Calculated properties

At the PET-MAD-S 1.6 (machine-learned potential) level, CaAuAs in P-6m2 (+4.5% [1-100] uniaxial strain, lateral dimensions fixed) shows an energy relative to the unstrained cell of 16.46 meV/atom and a uniaxial stress, positive in tension of 5.102 GPa. At the PET-OMat-S (machine-learned potential) level, Sn2Ge2STe3 in R3m (-1.5% biaxial strain in the (0001) plane) shows a volume of 29 Å³/atom. According to DFT-HSE06, Ni<sub>5</sub>AuSn<sub>6</sub> in R-3 (P = 4 GPa) has a density of states within about 0.4 eV of the Fermi level of 0.350 states/eV per atom. At the mBEEF level, LaAu2AgZn2 in P-3m1 (remark: doubtful: it includes the strain energy of another functional's geometry) shows a formation energy of -0.6 eV/atom. According to PBEsol+D3, Ga<sub>2</sub>AlBN<sub>4</sub> in P-42m has a bulk modulus of 239 GPa. At the SevenNet-l3i5 (machine-learned potential) level, Gd<sub>3</sub>YIr<sub>6</sub>Ga<sub>2</sub> in R3m shows a shear modulus (Hill average) of 41.96 GPa, a Young's modulus (Hill average) of 116.1 GPa, a highest zone-centre vibration of the computed cell of 227.7 cm⁻¹, an energy of mixing from Y2Ir3Ga and Gd2Ir3Ga in the R-3m structure of 0.352 meV/atom, a Poisson's ratio (Hill average) of 0.383 and a longitudinal speed of sound in a polycrystal of 3.978 km/s. According to DFT-r2SCAN, Ba<sub>4</sub>Zr<sub>3</sub>PbO<sub>12</sub> in Im-3m (+1.6% [111] uniaxial strain, lateral dimensions fixed) has a lowest optical phonon at the zone centre (negative if imaginary) of 57.38 cm⁻¹. According to WC, LuLaC<sub>2</sub> in R-3m (in the LuLaO<sub>2</sub> lattice) has a density of states within about 0.2 eV of the Fermi level of 1.216 states/eV per atom. At the PET-OMAD-S+D3(BJ) (machine-learned potential) level, CsIBr2 in R-3m shows a bulk modulus of 15 GPa. According to DFT-PBEsol, Ta2HfVN4 in P4mm has an elastic constant C33 of 493.1 GPa, an elastic constant C44 of 77.34 GPa, a Poisson's ratio (Hill average) of 0.320, a longitudinal speed of sound in a polycrystal of 6.163 km/s, a transverse speed of sound in a polycrystal of 3.173 km/s and an elastic Debye temperature of 485.9 K. According to DFT-r2SCAN, LaPtSbO<sub>6</sub> in P312 (+1.6% (0001) biaxial strain, out-of-plane dimension fixed) has a lowest optical phonon at the zone centre (negative if imaginary) of 111.3 cm⁻¹, a mean electronic relative permittivity of 4.588, a long-wavelength refractive index (mean over directions) of 2.142 and a birefringence (extraordinary less ordinary index) of -0.245. At the DFT-r2SCAN level, FeIn in P4/mmm (remark: doubtful: it relaxed to a cell whose proportions differ from the given one's by over 8%; without LO-TO splitting) shows a highest zone-center phonon frequency of 199 cm-1. At the LAK level, GaSnSb in P-3m1 (+3% strain applied along the [1-100] axis) shows a density of states within about 0.2 eV of the Fermi level of 0.014 states/eV per atom. According to PBEsol+D3, MgZn<sub>3</sub>Se<sub>2</sub>Te<sub>2</sub> in P3m1 has a hole mass (harmonic mean over directions) of 0.248 m_e. At the DFT-PBEsol level, ZnAl<sub>6</sub>SiN<sub>8</sub> in P-42m shows a formation energy of -1.3 eV/atom. At the DFT-HSE06 level, TaAgNi<sub>2</sub> in I4/mmm shows a lowest optical phonon at the zone centre (negative if imaginary) of 108.6 cm⁻¹.